| Crystal | Symmetry | Case | Method | Remark | Result |
|---|---|---|---|---|---|
| baddeleyite-type HfO₂ | - | lanthanum-for-hafnium substitution next to a silicon-for-hafnium substitution (La_{Hf}–Si_{Hf}), charge 0, spin 1/2, about C1 symmetry, nucleus: La with 7 O at 2.22 to 2.60 Å, part of the defect, 4.41 Å from the atom with the most spin | PBEsol on HSE06 geometries | a lower, rearranged state exists; the isotropic part lacks core polarization | A_iso(¹³⁹La) 38.7 MHz; anisotropic HF constant b of ¹³⁹La (defined by A∥ = a + 2b) 11.8 MHz |
| O_i point defect near the interface of a-ZrO₂ on a-Al₂O₃ | - | on the a-ZrO₂ side, 5.3 Å from interface 1, bonds to Zr: 3 at charge +2, 3 at charge -2 | DFT-HSE06 | one site in one model; a metastable level; not converged with the cell's size; its depth differs with its charge; this method missed its lab check | thermodynamic transition level ε(-1/-2) relative to the valence band maximum of amorphous ZrO₂ 1.47 eV; (-1/-2) charge transition level below the CBM of amorphous ZrO₂ 3.59 eV; thermodynamic transition level ε(-1/-2) relative to the valence band maximum of amorphous Al₂O₃ 1.50 eV; (-1/-2) charge transition level below the CBM of amorphous Al₂O₃ 3.94 eV |
| rhombohedral Sb₂Te₃ | R-3m, #166 | iridium-for-antimony substitution (Ir_{Sb}) | DFT-HSE06 | - | nearest-neighbour distance d_NN of Ir (neighbour: Te), charge 0 2.67 angstrom; off-center displacement of Ir (charge state 0) 0.31 angstrom |
| a-SiO₂ surface at a coverage of 4.1 OH/nm² | - | band of the twist of CH2 bonded to two C (mixed with the twist of CH2 bonded to C and Si; one mode per cell) at the reacting site before the step O-H* + O-Si(nPr)Cl2* → (O)2Si(nPr)Cl* + HCl (earlier: Si(nPr)Cl3 binds at O-H and loses Cl as HCl), 1.5 nm² per periodic cell | r2SCAN+rVV10 | such values missed their lab check in r2SCAN+rVV10; one small patch, and a learned potential made the glass | harmonic vibrational wavenumber ν̃ 1329 1/cm; harmonic wavenumber after deuteration (H → D) 973 1/cm |